interstitial Li near the interface of amorphous HfO2 on amorphous InGaZn4O7 (1.6 Å into the amorphous InGaZn4O7 from interface 2, bonded to 4 O + 1 Zn at charge +1) was studied in HSE06 (remark: one site in one model; shallow levels aren't counted; includes a wider rearrangement of the stack), where its charge state stable throughout the band gap of amorphous InGaZn₄O₇ equals 1 e.

Ta impurity in orthorhombic Mo₂C in Pbcn, no. 60 (chemical potentials bounded by the elemental phases or spontaneous vacancy formation, competing compounds not considered) was studied in PBEsol on r²SCAN geometries (remark: the same calculation in r2SCAN missed its lab check), where its equilibrium activation energy for diffusion by the Mo vacancy mechanism, relative to its most stable site (Mo-rich limit) equals 5.67 eV and its equilibrium Ea for Mo-vacancy-assisted diffusion from the ground-state site, C-rich equals 5.36 eV.

Within r²SCAN+rVV10 with HSE06 band edges, Pd on Mo's site in 2H-MoTe2 in P63/mmc (remark: a further charge may be stable) is found to have a q_min (lowest stable charge state) of -1 e.

a single germanium solute atom on a substitutional site 2.2 Å below the (0001) surface of titanium was studied in BEEF-vdW on rescaled rev-vdW-DF2 geometries (remark: the same calculation in rev-vdW-DF2 missed its lab check on pure metals; magnetic, but relaxed without spin), where its Ge-for-Ti substitution energy vs. solid germanium and titanium equals -1.19 eV and its segregation energy relative to the equivalent site 4.5 Å below the surface (negative if this site is favored) equals 0.26 eV.

a free-standing (001) film of 6 cation layers cut from monoclinic (P21/c) ZrO2 (with 3 H2O taken up on each face per 27 Å² cell) was studied in r²SCAN on r²SCAN+rVV10 geometries (remark: not checked against measurements; sensitive to the arrangement of H), where its absolute vacuum-level difference between the two surfaces equals 0.00 eV.

Within PBEsol on r²SCAN geometries, Au impurity in orthorhombic TiSi₂ in Cmcm, no. 63 (chemical potentials bounded by the elemental phases or spontaneous vacancy formation, competing compounds not considered) (remark: the same calculation in r2SCAN missed its lab check) is found to have an equilibrium Ea for Si-vacancy-assisted diffusion from the ground-state site, Ti-rich of 1.30 eV and an equilibrium activation energy for diffusion by the Si vacancy mechanism, relative to its most stable site (Si-rich limit) of 2.31 eV.

Within r²SCAN ΔSCF on r²SCAN+rVV10 geometries, a surface Al atom (bonded to 9 Al, and to Pt of the adsorbate; level with the adsorbate-free surface's top heavy atom) beside reacted Pt(MeCp)Me3 (split into C3H9Pt (on Al) and C6H7 (on Al)) on bare Al(111) slab (θ = 0.91 nm⁻²) (remark: its lab check passed, but had no case like this; other products may be lower) is found to have an Al 2p3/2 binding energy (referenced to the Fermi level, calibrated to one measured line) of 72.70 eV, a binding energy offset of the aluminum 2p3/2 photoemission peak from the substrate's own peak of 0.05 eV, an initial-state term of ΔEB(Al 2p3/2) relative to the substrate line of 0.03 eV and a final-state (screening) contribution to the Al 2p3/2 binding energy shift from the substrate line of 0.02 eV.

Within PBEsol on HSE06 geometries, a Si-on-C antisite complexed with vanadium replacing Si in 4H-SiC (4H polytype, charge +2, spin 1/2, on the hexagonal site of C and the hexagonal site of Si, about Cs symmetry, nucleus: Si with 3 C at 1.77 to 1.92 Å and 1 V at 2.17 Å, 2.17 Å from the atom with the most spin, mean of 3 alike) is found to have an integrated spin magnetization in the atom's Voronoi volume of 0.012 electrons.

An H atom (of a hydroxyl; nearest O at 0.974 and 1.70 Å; its O has Zn at 1.98 Å (which has 4 O), Zn at 2.07 Å (4 O)) at interstitial H (charge -1; as a hydroxyl; nearest metals Zn at 2.5 Å, Zn at 2.5 Å, Ga at 2.6 Å, Ga at 2.6 Å and Ga at 2.9 Å) in a-InGaZnO (In:Ga:Zn = 1:2:1) was studied in r²SCAN (remark: such values missed their lab check, which had only other elements; a learned potential made the glass; metals trap two of the electrons, and in HSE06 such forms are almost never as stable as charge +1; includes a lasting rearrangement of the glass), where its electric quadrupole coupling constant C_Q of the ²H nucleus equals 0.256 MHz and its asymmetry parameter of the nuclear quadrupole interaction equals 0.04.

Within HISS, Si dangling bond back-bonded to one Ge, one O and one Si near the interface of HfO₂/SiO₂ on Si₀.₇₅Ge₀.₂₅(001) pseudomorphically strained to Si (0.6 Å into the Si0.75Ge0.25 from interface 1, the upper (001) face of Si0.75Ge0.25 against SiO2, total charge 0, reaction: Si-H + H2S → Si-SH + H2) (remark: one path at one site in one model; the molecule starts bonded to another atom; an end point may not be fully relaxed; the reactants have a lower arrangement; not checked against measurements) is found to have a reactant-state energy measured from the neutral passivated site and a gas-phase H₂S molecule at infinite separation of -0.84 eV.

W replacing Hf complexed with Y replacing Hf in ordered Hf₀.₅Zr₀.₅O₂ in Pc, no. 7 (polar orthorhombic phase, Hf and Zr in alternate (001) planes, charge -1, spin 1, about C1 symmetry, nucleus: Zr with 7 O at 2.04 to 2.31 Å, 3.43 Å from the atom with the most spin) was studied in r²SCAN on HSE06 geometries (remark: not checked against measurements), where its e²qQ/h (⁹¹Zr) equals -19.1 MHz.

Within r²SCAN+rVV10, GaAs (110) surface, bare before adsorption, with 13.3 × 10¹⁴ H atoms/cm² adsorbed (periodic surface cell, 1.35 nm² in area) (remark: a rebuilt layer, which a real surface needn't reach; from a provisional projection) is found to have a ⟨ICOHP⟩ of intact Ga–As back bonds, before modification, surface Ga sites taking up 1 added H of -5.34 eV and an average Ga-As back-bond ICOHP after surface modification (unbroken bonds, surface Ga with 1 added H) of -4.87 eV.

Within r²SCAN, a Zn atom (bonded to 4 O at 1.93 to 2.02 Å) in a-InGaZnO (In:Ga:Zn = 5:1:6) (non-defective cell, melt-quench realization 7) (remark: such values missed their lab check; a learned potential made the glass) is found to have an electric quadrupole interaction constant C_Q(⁶⁷Zn) of 25.4 MHz and an asymmetry parameter of the nuclear quadrupole interaction of 0.56.

Within r²SCAN, an O atom (bonded to 2 Ga and 1 Zn; 2.99 Å from the defect) at an O vacancy with one H 2.2 Å away (charge -1; as H on metal; the missing O was bonded to 1 Ga and 3 Zn; the metals nearest to the vacant site are Ga at 1.5 Å, Zn at 1.7 Å, Zn at 1.8 Å, Zn at 2.0 Å and Ga at 3.3 Å) in amorphous Ga-Zn oxide (Ga:Zn = 1:1) (remark: not checked against measurements; a learned potential made the glass; metals trap two of the electrons; without the cell's charged background, about 0.2 eV higher per unit of positive charge; with the core hole its sign may differ) is found to have an initial-state oxygen 1s core-electron binding energy minus its mean value in the film without defects of -0.08 eV and an O 1s BE shift (initial state only, same atom, defective minus pristine) of 0.02 eV.

Cr on Ta's site at the 1/2⟨111⟩ screw dislocation in Ta in Im-3m (Burgers vector 1/2⟨111⟩, line along ⟨111⟩, one defect per 8.5 Å of line) was studied in RPBE on PBEsol geometries (remark: the same calculation in r2SCAN missed its lab check), where its dislocation binding energy Eb (Eb > 0 means attraction) equals 0.04 eV.

The band of the O-H stretch of hydrogen-bonded OH bonded to Si (one mode per cell) at the reacting site after the step O-H* + MoOCl4 → O-MoOCl3* + HCl on Q³ α-cristobalite SiO₂(101) surface (4.9 SiOH nm⁻²) (computational cell 1.6 nm² in area) was studied in r²SCAN+rVV10 (remark: not checked against measurements; the product may have lower forms), where its IR band intensity per simulation cell (electric field along the surface normal) equals 130 km/mol.

Within r²SCAN on HSE06 geometries, N on O's site next to N on O's site in hexagonal La2O3 in P-3m1 (charge +3, spin 1/2, on the O site with 4 La at a mean 2.39 Å and the O site with 4 La at a mean 2.39 Å, about Ci symmetry, nucleus: O with 6 La at 2.35 to 2.87 Å, 4.58 Å from the atom with the most spin, mean of 2 alike) is found to have an e²qQ/h for ¹⁷O of 1.27 MHz and an integrated spin magnetization in the atom's Voronoi volume of 0.004 electrons.

an unsaturated bond on a Si atom bonded to three other Si atoms, close to the interface of HfO₂ on Si(001) (0.7 Å into the Si from interface 2, the lower (001) face of Si against HfO2, total charge 0, reaction: among the atoms of Si-H + HCl, a step that breaks Si-H, O-H and Hf-Cl and forms Si-Cl, Hf-Cl, Hf-H and H-H) was studied in RPBE (remark: one path at one site in one model; a more direct path may be much lower; not checked against measurements), where its Ea (forward) equals 1.41 eV and its activation energy for the reverse reaction, Ea,r equals 1.58 eV.

An ordered monolayer of the phosphonic acid C4H11O3P (R-PO(OH)2 → RPO3H* + ½ H2, R = butyl) on adsorbate-free Nb(110) surface (Γ = 5.21 molecules nm⁻², 2/cell) was studied in BEEF-vdW on rev-vdW-DF2 geometries (remark: not checked against measurements), where its reaction energy per molecule relative to the uncoated surface and gas-phase molecules (negative = favorable) equals -2.60 eV and its work function of the bare surface equals 4.68 eV.

Within PBEsol, the band of the bend of OH bonded to Hf and In (the higher in wavenumber of 2 such; one mode per cell) at the reacting site before the step O-H* + O-HfCl3* → (O)2HfCl2* + HCl (earlier: HfCl4 binds at O-H and loses Cl as HCl) on OH-terminated amorphous InGaZnO₄ (6.9 OH nm⁻²) (computational cell 1.2 nm² in area) (remark: such values missed their lab check in r2SCAN+rVV10; one small patch, and a learned potential made the glass) is found to have an ω_harm of 1178 1/cm.

Within r²SCAN+rVV10, the band of the antisymmetric Mo-O stretch of O bonded to two Hf and Mo (mixed with the skeletal bend at Hf bonded to seven O; skeletal bend at Mo bonded to five O; the higher in wavenumber of 2 such; one mode per cell) at the reacting site after the step O-H* + O-MoO2Cl* → (O)2MoO2* + HCl (earlier: MoO2Cl2 binds at O-H and loses Cl as HCl) on hydroxylated (001) face of monoclinic-phase HfO₂ with bridge-bonded OH at an areal density of 7.6 nm⁻² (computational cell 1.1 nm² in area) (remark: such values missed their lab check in r2SCAN+rVV10; the product may have lower forms; less sure, as it couples to atoms that were held) is found to have an ω_harm of 650 1/cm and a harmonic band position after H → D exchange of 654 1/cm.

Within DD-PBE0 on HSE06 geometries, Li replacing Al complexed with Y replacing Al in wurtzite AlN (charge -1, spin 1/2, about Cs symmetry, nucleus: Al with 4 N at 1.84 to 1.91 Å, 4.67 Å from the atom with the most spin, mean of 2 alike) (remark: the isotropic part lacks core polarization) is found to have an isotropic ²⁷Al HFCC of 1.80 MHz and a ²⁷Al dipolar hyperfine coupling b (A∥ = a_iso + 2b) of 0.99 MHz.

Within HSE06, near-interface N_O in an a-HfO₂/a-InGa₃Zn₂O₈ stack (0.1 Å into the amorphous InGa3Zn2O8 from interface 1, at a site bonded to 2 Hf + 1 In, Fermi level at the VBM of amorphous InGa3Zn2O8, against N2 molecules and O2 molecules) (remark: one site in one model; not checked against measurements) is found to have a defect formation energy E_f for q = 0 of 5.04 eV.

La replacing Ta in the TiN(001) / a-Ta₂O₅ / TiN(001) stack with 5.2 O atoms per nm² in excess (interface #1, 2.9 Å from the electrode's outermost atomic layer, first shell of 1 N and 6 O, 8.6×10¹³/cm²) was studied in LAK (remark: one site in one model; includes a wider rearrangement of the stack; another form of the defect shifts it differently; only its sign was checked against measurements), where its electron barrier shift (positive for an increase in effective work function) equals 0.04 eV.